{"formula": "FrCuO2", "sg": "Cmcm", "case": "(100) surface, 8.2 Å film", "xc": "hybrid DFT (HSE06)", "calculated smallest direct gap [eV]": 3.064}
{"formula": "MgZrN2", "case": "(001) film, about 11 Å thick ({11-20} on the underlying hexagonal axes), with Ca for the outermost Mg", "xc": "hybrid DFT (HSE06)", "calculated smallest direct gap [eV]": 2.131}
{"formula": "Cs2PoCl2Br4", "sg": "I4/mmm", "case": "(101) surface, 12.5 Å film", "xc": "r2SCAN+SOC", "calculated smallest direct gap [eV]": 2.430}
{"formula": "SrZrPdTe₃", "sg": "P2₁/m", "case": "(010) surface, 4.1 Å thick", "xc": "DFT (LDA)", "calculated smallest direct gap [eV]": 0.670}
{"formula": "dehydroxylated pyrophyllite (Al₂Si₄O₁₁)", "sg": "P1̄", "xc": "DFT (LDA)", "calculated smallest direct gap [eV]": 4.201}
{"formula": "MgSn₄ZnO₆", "sg": "Cm", "xc": "rVV10", "calculated smallest direct gap [eV]": 1.080}
{"formula": "SrTcO₃", "case": "(110) slab, ca. 10 Å thick, in the ordered crystal's own setting", "xc": "hybrid DFT (HSE06)", "calculated smallest direct gap [eV]": 1.857}
{"formula": "ordered Sn₀.₂₅Si₀.₂₅Ge₀.₅", "sg": "Imm2", "case": "(110) surface, 7.8 Å layer with hydrogen surface passivation", "xc": "vdW-DF", "calculated smallest direct gap [eV]": 1.867}
{"formula": "Ca₂HgI₄", "sg": "R3̄m", "case": "two-dimensional crystal, N = 2 layers", "xc": "hybrid DFT (HSE06)", "calculated smallest direct gap [eV]": 4.015, "hole mass (harmonic mean over directions) [m_e]": 2.598}
{"formula": "Ta₂RuNiSi₂", "sg": "R3m", "case": "(112̄0) surface, 10.2 Å thick", "xc": "hybrid DFT (HSE06)", "remark": "doubtful: the gap is so narrow that the bands may be crossed or inverted", "calculated smallest direct gap [eV]": 0.190}
{"formula": "In₂AlNP₂", "sg": "Imm2", "case": "(010) surface, 5.9 Å thick", "xc": "HISS", "calculated smallest direct gap [eV]": 0.728}
{"formula": "BaHfS₃", "sg": "R3̄c", "case": "(101̄0) surface, 8.1 Å thick", "xc": "hybrid DFT (HSE06)", "calculated smallest direct gap [eV]": 2.906}
{"formula": "SrPtO₃", "sg": "R3̄", "xc": "hybrid DFT (HSE06)", "calculated smallest direct gap [eV]": 3.145}
{"formula": "K₂ZrF₆", "sg": "C2/c", "case": "(110) surface, 11.3 Å thick", "xc": "DFT (LDA)", "calculated smallest direct gap [eV]": 5.895}
{"formula": "ordered Sc₀.₇₅In₀.₂₅N", "sg": "Pmmn", "case": "(001) surface, 12.7 Å thick", "xc": "hybrid DFT (HSE06)", "calculated smallest direct gap [eV]": 0.730}
{"formula": "BaCa2P2", "sg": "P-3m1", "case": "(10-11) surface, 14.5 Å film", "xc": "r2SCAN+D3(BJ)-ATM+SOC", "calculated smallest direct gap [eV]": 1.845}
{"formula": "MgSiPAs", "sg": "Cc", "case": "(010) surface, 8.3 Å thick", "xc": "HISS", "calculated smallest direct gap [eV]": 1.820}
{"formula": "RbKCaH4", "sg": "I4mm", "case": "(100) surface, 4.4 Å film", "xc": "hybrid DFT (HSE06)", "calculated smallest direct gap [eV]": 4.246}
{"formula": "SiAsS", "sg": "P1̄", "case": "two-dimensional crystal, N = 2 layers", "xc": "HSE06+D3", "calculated smallest direct gap [eV]": 2.858, "hole mass (harmonic mean over directions) [m_e]": 1.843}
{"formula": "Cd₃ZnS₂Te₂", "sg": "P3m1", "case": "(112̄0) surface, 6.4 Å thick", "xc": "hybrid DFT (HSE06)", "calculated smallest direct gap [eV]": 2.621}
{"formula": "CaYIr", "sg": "F4̄3m", "xc": "r2SCAN+D3(BJ)-ATM+SOC", "remark": "doubtful: the gap is so narrow that the bands may be crossed or inverted", "calculated smallest direct gap [eV]": 0.118}
{"formula": "SrWO₄", "sg": "Cmc2₁", "xc": "DFT (PBEsol)", "calculated smallest direct gap [eV]": 2.528}
{"formula": "MgRuO₄", "sg": "P2/c", "case": "(001) surface, 12.6 Å thick", "xc": "hybrid DFT (HSE06)", "remark": "doubtful", "calculated smallest direct gap [eV]": 0.461}
{"formula": "Mg2CdZnTe4", "sg": "R3m", "case": "(11-20) surface, 11.2 Å film", "xc": "hybrid DFT (HSE06)", "calculated smallest direct gap [eV]": 2.704}